According to r2SCAN, the (01-15) surface of GdCuO2 [R-3m] (ending in half a plane of GdO2 over Cu) has an outer atoms move out from slab middle (Gd) of -0.30 Å.
According to r2SCAN with HSE06 band edges, a Se antisite on the B site (SeB) in chalcopyrite CuBSe$_2$ [I$\bar{4}$2d, no. 122] has a transition level above valence band (+1/0) of 0.47 eV, a transition level below conduction band (+1/0) of 1.92 eV, a transition level above valence band (0/-1) of 1.10 eV, a transition level below conduction band (0/-1) of 1.29 eV, a transition level above valence band (-1/-2) of 1.56 eV and a transition level below conduction band (-1/-2) of 0.83 eV.